First-principles data

optB86b-vdW on r2SCAN geometries gives dissolved Sn in NbN (P-6m2) (rich limits set by the pure elements or spontaneous vacancies, ignoring other compounds) (remark: the same calculation in r2SCAN missed its lab check; this route is in doubt) a Nb-rich equilibrium activation enthalpy of diffusion via V_N, with its most stable site as the zero of energy of 8.55 eV and a Q (V_N mechanism, equilibrium, N-rich, from the most stable site) of 16.56 eV.

RPBE on r2SCAN geometries predicts that germanium impurity atoms dissolved in zirconium mononitride (No. 225) (Δμ_i ≤ 0 and vacancy E_f ≥ 0 as the only bounds on the rich limits, no limits from other compounds) (remark: the same calculation in r2SCAN missed its lab check) has a Zr-rich equilibrium activation enthalpy of diffusion via V_N, with its most stable site as the zero of energy of 3.06 eV and a Q (V_N mechanism, equilibrium, N-rich, from the most stable site) of 7.11 eV.